{"compound": "surface reaction HI(ads) + O(ads) → OH(ads) + I(ads) on Ni-terminated δ-Ni2Si(100) (lattice parameters b < a < c)", "method": "optB88-vdW//rev-vdW-DF2", "remark": "the same calculation in rev-vdW-DF2 missed its lab check", "ETS − EIS, with the reactants adsorbed separately as the initial state [eV]": 0.03}
{"compound": "Rh(CH2CHCH2)(CO)2* + O* → Rh(CH2CHCH)(CO)2* + OH* on Rh(211)", "method": "r²SCAN+rVV10//rev-vdW-DF2", "remark": "the same calculation in rev-vdW-DF2 missed its lab check; the slab's lower magnetic state isn't used", "ETS − EIS, with the reactants adsorbed separately as the initial state [eV]": 1.54}
{"compound": "CHC* + O* → C2* + OH* on Ir(211)", "method": "optB88-vdW//rev-vdW-DF2", "remark": "the same calculation in rev-vdW-DF2 missed its lab check", "ETS − EIS, with the reactants adsorbed separately as the initial state [eV]": 2.35}
{"compound": "reaction MoCp(CO)2(NO)* + H* → Mo(CO)2(NO)* + CpH* on Mo(110) precovered with 4.6 H per nm²", "system": "surface cell area 1.75 nm²", "method": "rev-vdW-DF2", "remark": "this method missed its lab check on clean surfaces' barriers; the barrier may be too high, as the path starts above the reactants' lowest state; the path may rise further; only an estimate, as no saddle converged; further bonds break past the saddle", "ETS − EIS, with the reactants adsorbed separately as the initial state [eV]": 3.51}
{"compound": "reaction RuCl2(CO)3* + Si* → RuCl(CO)3* + SiCl* on Ru/Si-terminated CsCl-type RuSi(110)", "method": "optB88-vdW//rev-vdW-DF2", "remark": "the same calculation in rev-vdW-DF2 missed its lab check", "ETS − EIS, with the reactants adsorbed separately as the initial state [eV]": 0.37}
{"compound": "hydrogen abstraction from H2O* by acac*, yielding OH* and Hacac*, on Ru(10-15)", "system": "Hacac: acetylacetone (enol), acac: acetylacetonate", "method": "r²SCAN+rVV10//rev-vdW-DF2", "remark": "the same calculation in rev-vdW-DF2 missed its lab check", "ETS − EIS, with the reactants adsorbed separately as the initial state [eV]": 0.50}
{"compound": "reaction CoCp(CO)2* + O* → Co(cyclo[CCHCHCHCH])(CO)2* + OH* on Co(0001)", "method": "optB88-vdW//rev-vdW-DF2", "remark": "the same calculation in rev-vdW-DF2 missed its lab check", "ETS − EIS, with the reactants adsorbed separately as the initial state [eV]": 1.33}
{"compound": "CoCl2* + SiH3* → CoCl* + SiH3Cl* on CoSi(100) (Co/Si termination)", "method": "rev-vdW-DF2", "remark": "this method missed its lab check", "ETS − EIS, with the reactants adsorbed separately as the initial state [eV]": 0.93}
{"compound": "reaction Ni(tmeda)Cl2* + Si* → Ni(tmeda)Cl* + SiCl* on Ni/Si-terminated NiSi(111)", "system": "tmeda: tetramethylethylenediamine", "method": "optB88-vdW//rev-vdW-DF2", "remark": "the same calculation in rev-vdW-DF2 missed its lab check; the surface itself rearranges; a much lower path may exist; only an estimate, as no saddle converged; further bonds break past the saddle", "ETS − EIS, with the reactants adsorbed separately as the initial state [eV]": 1.47}
{"compound": "reaction Pt(acac)* + H* → Pt* + Hacac* on Si-terminated PtSi(011) (axes b < a < c)", "system": "Hacac: acetylacetone (enol), acac: acetylacetonate", "method": "r²SCAN+rVV10//rev-vdW-DF2", "remark": "the same calculation in rev-vdW-DF2 missed its lab check; the barrier may be far too high, as the path may not begin at the reactant's lowest pose", "ETS − EIS, with the reactants adsorbed separately as the initial state [eV]": 2.29}
{"compound": "TiI(ads) + H(ads) → Ti(ads) + HI(ads) on Al-terminated Al3Ti(110)", "method": "rev-vdW-DF2", "remark": "this method missed its lab check; a lower minimum lies just before the saddle", "ETS − EIS, with the reactants adsorbed separately as the initial state [eV]": 2.20}
{"compound": "the reaction SiN(CH3)2* + H* → HN(CH3)2* + Si* on Si-terminated NiSi2(111)", "method": "optB88-vdW//rev-vdW-DF2", "remark": "the same calculation in rev-vdW-DF2 missed its lab check; the saddle is only one stage's, and another may be higher; DFT didn't follow the whole path", "ETS − EIS, with the reactants adsorbed separately as the initial state [eV]": 0.96}